Simulation summary

Task: estimate the BEEF-vdW on rescaled rev-vdW-DF2 geometries result for O in-diffusion at Al/Rh-terminated RhAl(110) (1.3 O atoms/nm², from its most stable site on the surface to that up to 2.15 Å deep) (remark: not checked against measurements).
Answer: effective barrier for the overall process, ZPE not included 3.39 eV

Q: What does r2SCAN+rVV10 give for the reaction Si-H + H2 → Si-H + H2 of one molecule with one Si-H bond in hydrogenated amorphous silicon carbonitride (SiCN:H) with 21% H (modelled as Si46N32C26H28) (at one 1.49 Å bond picked as typical, with the attacked Si bonded to 1 H, 2 N and 1 C, and the leaving H to 1 Si, before the molecule comes) (remark: the glass is a bond-switching model)?
A: The Bader charge on the attacked Si atom is 2.90 e and the Bader charge of the leaving hydrogen is -0.67 e.

Q: What does DFT (r2SCAN) give for the (V_{O} + C_{O}) complex in α-Al₂O₃ (No. 167) (net spin 1 μB at charge -1 and 0 μB at charge -2, in a metastable form at charge -2) (remark: such barriers missed their lab check, and real ones can be far lower)?
A: The classical activation energy for electron capture at charge -1, from the CC diagram is 0.22 eV, the ΔEb for e⁻ capture (Marcus), initial charge state -1 is 0.25 eV and the Marcus barrier height for hole trapping at the defect with charge -2 is 2.32 eV.

Q: What does B3LYP-D4/C-PCM give for the first transition state in the aqueous cleavage of the Si-O bond of Si(CH3)2-O in the ring Si(CH3)2O(SiH2O)2 (a cluster model of a low-k organosilicate) by HF2⁻ (3 further explicit waters, etchant at 1 mol/L, associative path; at this point: Si-F forms)?
A: The Si–O(leaving group) distance is 1.762 Å, the imaginary frequency magnitude is 119 1/cm, the bond-forming Si–F distance is 2.426 Å and the ∠(incoming group···central atom–leaving group) is 177 °.

Task: estimate the DFT (r2SCAN) result for Au on La's site in hexagonal La2O3 (P-3m1) (remark: the spin is unsure).
Answer: N_unpaired (q = +4) 0.0, N_unpaired (q = +3) 1, N_unpaired (q = +2) 0.0, N_unpaired (q = 0) 0.0, N_unpaired (q = -2) 0.0 and N_unpaired (q = -4) 0.0

Q: What does DFT (r2SCAN) give for the (Liᵢ + N_{O}) complex in α-quartz SiO₂ (No. 154) (net spin 1 μB at charge +1 and 0 μB at charge 0) (remark: such values missed their lab check)?
A: The reorganization energy in charge state +1, from the optimized geometry of charge state 0 is 1.20 eV, the SHR in charge state +1, from the geometry of charge state 0 is 22, the effective phonon frequency ħΩ for charge state +1 in the +1/0 configuration coordinate diagram is 45 meV, the reorganization energy in charge state 0, from the optimized geometry of charge state +1 is 1.33 eV, the SHR in charge state 0, from the geometry of charge state +1 is 22 and the effective phonon frequency ħΩ for charge state 0 in the +1/0 configuration coordinate diagram is 51 meV.

Task: estimate the DFT (r2SCAN) result for F-substituted anatase TiO₂ (I41/amd) ([F] = 9.1×10²⁰ cm⁻³, 1.56% of O sites) (periodic array of neutral dopants, at the undoped r2SCAN lattice) (remark: not checked against measurements).
Answer: spin-orbit correction to the Fermi energy measured from the conduction band minimum of the undoped host with rigid bands at the same electron density 0.000 eV

Q: What does rev-vdW-DF2 give for Co(CH3C(O)CC(CH3)O)(acac) adsorbed on Co/Si-terminated CoSi2(110) (acac: acetylacetonate)?
A: The longest C-C bond length in the adsorbate is 1.54 Å, the d_max(Co-O) within the adsorbate is 2.14 Å and the d_max(C-O) within the adsorbate is 1.44 Å.

Task: estimate the G0W0 from r2SCAN + r2SCAN relaxation energies result for Au_{La} in rhombohedral perovskite AlLaO₃ (remark: spin-orbit coupling matters here, and is left out; less sure for a partly filled d or f shell; r2SCAN misplaces the host's 4f levels; the host's gap may be too narrow; not converged with the cell's size; not checked against measurements).
Answer: (2-/3-) thermodynamic transition level above the valence band edge 5.10 eV

Q: What does PBEsol ΔSCF on r2SCAN+rVV10 geometries give for an O atom (in C2H6GaO; bonded to H and Ga; accepting an H bond from O) of the adsorbed product of the step O-GaEt2* + H2O → O-GaEt(OH)* + C2H6 (earlier: GaEt3 binds at O-H and loses Et as C2H6) on hydroxylated bixbyite In2O3(111), with 3.4 bridging OH per nm² (coverage 0.56 per nm²) (remark: its lab check passed, but had no case like this; the product may have lower forms)?
A: The EB(O 1s) (adsorbate-free surface E_vac = 0, calibrated to one experimental line) is 536.08 eV and the O 1s chemical shift referenced to the substrate's own O 1s line is 2.03 eV.

Q: What does PBEsol ΔSCF on r2SCAN+rVV10 geometries give for an F atom (bonded to C; F-C 1.33 Å; one of 6 alike) of intact adsorbed octafluorocyclobutane on pristine (0001) facet of β-phase Si₃N₄ (coverage 0.67 per nm²) (remark: its lab check passed, but had no case like this; the surface is metastable, as it has a lower form; at best metastable, as a reacted form is lower; less sure, as electrons probably drifted into a level that the hole pulls down)?
A: The EB(F 1s) (adsorbate-free surface E_vac = 0, calibrated to one experimental line) is 694.53 eV.

Task: estimate the DFT (r2SCAN) result for Cd on C's site in C (Fd-3m) (net spin 1 μB at charge -1 and 0 μB at charge -2) (remark: such energies were too low in their lab check).
Answer: vertical photoluminescence energy for electron capture at charge -1 1.19 eV, vertical absorption energy for exciting an electron from the defect at charge -2 to the conduction band 1.36 eV, vertical luminescence energy for valence-band hole capture, initial defect charge -2 3.00 eV and vertical absorption energy for exciting a valence band electron to the defect at charge -1 3.16 eV

Q: What does optB88-vdW//rev-vdW-DF2 give for Si₃H₈* + Cl* -> SiH₃SiH₂SiH₂* + HCl* on Co/Si-terminated CoSi(100), Cl precoverage 8.5 per nm² (1.17 nm² cell) (remark: the same calculation in rev-vdW-DF2 missed its lab check on clean surfaces' barriers; the surface itself rearranges; the layer rearranges into a higher form than its reference, and a lower one may exist; the barrier may be too high, as the path starts above the reactants' lowest state)?
A: The reverse barrier referenced to the products adsorbed separately is 1.83 eV.

Q: What does DFT (PBEsol) give for the band of the Hf-O stretch of OH bonded to Hf and In (mixed with the symmetric In-C stretch of CH3 bonded to In; In-O stretch of OH bonded to Hf and In; one mode per cell) at the reacting site after the step O-H* + InMe3 → O-InMe2* + CH4 on HfO₂(1̄11) (monoclinic, hydroxylated, terminal OH 2.3/nm², bridging OH 2.3/nm²) (1.3 nm² cell) (remark: another conformer than in r2SCAN+rVV10; the product may have lower forms)?
A: The mean length of the bonds involved in the stretch is 2.109 Å.

Task: estimate the G0W0@ωB97X-D3(BJ)//ωB97X-D3(BJ) result for gaseous Ta(NtBu)(NMe2)3 (name: (tert-butylimido)tris(dimethylamido)tantalum) (remark: not checked against measurements).
Answer: BE of occupied level 7 (levels counted from the highest, degeneracies grouped) 11.9 eV, BE of occupied level 8 (levels counted from the highest, degeneracies grouped) 12.8 eV, BE of occupied level 9 (levels counted from the highest, degeneracies grouped) 12.8 eV, BE of occupied level 10 (levels counted from the highest, degeneracies grouped) 13.0 eV, BE of occupied level 11 (levels counted from the highest, degeneracies grouped) 13.6 eV and BE of occupied level 12 (levels counted from the highest, degeneracies grouped) 14.9 eV

Q: What does transition-state theory on RPBE//r2SCAN+rVV10 give for the etch step *TaF2 + *F → TaF3(g) (the Ta is an adatom, and takes F from the terrace) on Ta(110) with its terrace covered by 7.3 F per nm² (1.23 nm² cell) (remark: not checked against measurements; the products lie above the transition state)?
A: The log10 of the rate coefficient for barrier crossing in s⁻¹ at 25 °C is -1.4, the log10 of the rate coefficient for barrier crossing in s⁻¹ at 250 °C is 4.9 and the log10 of the rate coefficient for barrier crossing in s⁻¹ at 600 °C is 8.2.

Q: What does r2SCAN + transition-state theory with a kT/h prefactor give for a C dangling bond (backed by three Si) near the interface of SiO2 on the polar faces of 4H-SiC (0.8 Å into the 4H-SiC from interface 2, the C face, (000-1), of 4H-SiC against SiO2, total charge 0, reaction: C-F → bare C + F in a nearby bond) (remark: one path at one site in one model; a lower spin state wasn't relaxed; not checked against measurements)?
A: The log10 of the forward rate in s⁻¹ at 125 °C is -44.8 and the log10 of the forward rate in s⁻¹ at 400 °C is -21.0.

Task: estimate the DFT (LDA) result for the Ruddlesden-Popper form of Ca₅Sn₄O₁₃ (stress-free, space group Cmc21, the ideal Ruddlesden-Popper cell's axes a ≤ b, single domain at 0 K and fixed strain) (remark: not checked against measurements).
Answer: a-axis static dielectric constant 14.1, static dielectric constant along b 14.1 and static εr along c 17.5

Q: What does r2SCAN+rVV10//rev-vdW-DF2 give for the reaction AlH(CH3)2* → Al(CH3)2* + H* on Al-terminated γ-TiAl(110) precovered with 17.5 Al per nm² (1.37 nm² cell) (remark: the same calculation in rev-vdW-DF2 missed its lab check on clean surfaces' barriers; the slab's lower magnetic state isn't used)?
A: The apparent activation energy relative to the gas-phase reactant is -0.94 eV and the coverage-induced shift of the transition-state energy from its clean-surface value, both relative to the gas phase is 0.85 eV.

Task: estimate the rev-vdW-DF2 result for the band of the symmetric C-H stretch of CH2 bonded to C and three Mo (one mode per cell) at the reacting site after the step ZnEt2 → ZnEt* + Et* on adsorbate-free Mo(110) (1.1 nm² cell) (remark: the product may have lower forms).
Answer: mean length of the bonds involved in the stretch 1.137 Å

Q: What does r2SCAN ΔSCF give for a Zn atom (neighbours O at 1.94, 1.95 and 1.99 Å; H at 1.63 Å; nearest metal Zn at 3.00 Å; 1.64 Å from the defect) at an O vacancy holding two H (charge 0; as two H on metals; the missing O was bonded to 4 Zn; nearest metals Zn at 1.9 Å, Zn at 1.9 Å, Zn at 2.3 Å, Zn at 2.4 Å and Zn at 3.1 Å) in amorphous In-Zn oxide (In:Zn = 1:5) (remark: not checked against measurements; a learned potential made the glass)?
A: The ΔEB(Zn 2p) with respect to the pristine-film Zn average is -0.22 eV.

Q: What does RPBE on r2SCAN geometries give for Rh_{Ti} in Ti₂N (No. 136) (rich limits set by the pure elements or spontaneous vacancies, ignoring other compounds) (remark: not checked against measurements)?
A: The defect formation energy of dissolved Rh, Ti-rich chemical potentials, bulk Rh reference is 1.95 eV and the defect formation energy of dissolved Rh, N-rich chemical potentials, bulk Rh reference is 0.17 eV.

Q: What does r2SCAN+rVV10 give for vacancy-compensated Ba-doped Pca2₁ Hf₀.₂₅Zr₀.₇₅O₂, Ba on 3.12% of cation sites and vacancies on 1.56% of O sites (stress-free, one quasi-random Zr24Hf7BaO63 cell) (remark: not checked against measurements)?
A: The mean optical dielectric constant is 4.96.

Q: What does PBEsol on HSE06 geometries give for the (Hᵢ + V_{B}) complex in c-BN (charge 0, spin 1, about C3v symmetry, nucleus: N with 4 B at 1.56 to 1.58 Å, 2.45 Å from the atom with the most spin, mean of 3 alike)?
A: The a_iso(¹⁴N) is 2.28 MHz, the ¹⁴N anisotropic hyperfine constant b (A∥ = a + 2b) is 1.17 MHz, the ¹⁴N quadrupole coupling constant e²qQ/h is 0.18 MHz and the Voronoi spin population of the atom is 0.037 electrons.